r2SCAN predicts that Hf2PdAg (Fm-3m) has a crystallographic density Dx of 12.70 g/cm3, an average nearest-neighbour interatomic distance of 2.895 angstrom, a lattice parameter along the a axis of 6.686 angstrom and a mean bond length between the Hf site and its 8 nearest neighbours of 2.895 angstrom. rVV10 gives VSn2S5Se (P3m1) a crystallographic density Dx of 4.345 g/cm3, an average nearest-neighbour interatomic distance of 2.560 angstrom, a lattice parameter along the a axis of 3.642 angstrom, a c of 17.55 angstrom and a mean bond length between the V site and its 6 nearest neighbours of 2.519 angstrom. r2SCAN gives SnSi4Ge3C2 (Imm2) a crystallographic density Dx of 4.541 g/cm3, an average nearest-neighbour interatomic distance of 2.093 angstrom, a lattice parameter along the a axis of 3.530 angstrom, a unit-cell edge length b of 18.51 angstrom, a c of 5.295 angstrom and an avg. distance from Ge to its 4 NNs of 2.400 angstrom. r2SCAN predicts that TiN (P-6m2) has a crystallographic density Dx of 5.257 g/cm3, an average nearest-neighbour interatomic distance of 2.148 angstrom, a lattice parameter along the a axis of 2.886 angstrom, a c of 2.709 angstrom and a mean bond length between the Ti site and its 6 nearest neighbours of 2.148 angstrom. In the lab, TiN (Fm-3m) shows a density of 5.39 g/cm³.